Simulation summary

Crystal, Space group, System, Functional, Result
K2SnP2, "Ibam, #72", "gap: HSE06, wavelength: 589, thickness: 500", "an independent-particle absorption spectrum (r2SCAN, shifted to HSE06's gap)", theoretical absorption onset relative to the band gap 0.32 eV; spread in the absorption edge across light polarizations 0.12 eV; abs. coeff. (589 nm) 0.00 per μm; theoretical maximum solar cell efficiency for a film 500 nm thick 12.7 %; refractive index at a wavelength of 589 nm 2.70; birefringence at 589 nm 0.381
Ba2CdAs2, "Cmc2_1, #36", "gap: HSE06, wavelength: 589, thickness: 500", "an independent-particle absorption spectrum (r2SCAN+rVV10, shifted to HSE06's gap)", theoretical absorption onset relative to the band gap 0.22 eV; refractive index at a wavelength of 589 nm 3.73; birefringence at 589 nm 0.258
Ca2HgBr6, "P-31m, #162", "gap: HSE06, wavelength: 589, thickness: 500", "an independent-particle absorption spectrum (PBE, shifted to HSE06's gap)", theoretical absorption onset relative to the band gap 0.12 eV; spread in the absorption edge across light polarizations 0.31 eV; abs. coeff. (589 nm) 0.00 per μm; theoretical maximum solar cell efficiency for a film 500 nm thick 7.6 %
KAuPo, "Pmma, #51", "gap: HSE06, wavelength: 589, thickness: 500", "an independent-particle absorption spectrum (PBEsol, shifted to HSE06's gap)", theoretical absorption onset relative to the band gap 0.92 eV; spread in the absorption edge across light polarizations 0.13 eV; abs. coeff. (589 nm) 0.05 per μm; theoretical maximum solar cell efficiency for a film 500 nm thick 7.4 %; refractive index at a wavelength of 589 nm 3.30; birefringence at 589 nm 1.696